Compound, Case, Theory, Remark, "Core-level Co 2p3/2 binding energy (from the Fermi level, calibrated to one measured line) [eV]"
pristine Co(0001), "surface Co atom (bonded to 9 Co, and to S of the adsorbate; 0.1 Å above the adsorbate-free surface's top heavy atom; one of 2 alike) beside intact adsorbed MeSH, at a coverage of 1.19/nm²", PBEsol ΔSCF on r2SCAN+rVV10 geometries, "its lab check passed, but had no case like this; its calibration, in a metal, may not carry over; at best metastable, as a reacted form is lower; about the mean of a spin-split line", 778.23
uncovered (111) face of CoSi2 with a terminal silicon–cobalt–silicon trilayer, "surface Co atom (bonded to 7 Si, and to I of the adsorbate; 0.4 Å below the adsorbate-free surface's top heavy atom) beside intact adsorbed SiH2I2, at a coverage of 0.91/nm²", RPBE ΔSCF on r2SCAN+rVV10 geometries, "its lab check passed, but had no case like this; its calibration, in a metal, may not carry over; at best metastable, as a reacted form is lower", 778.26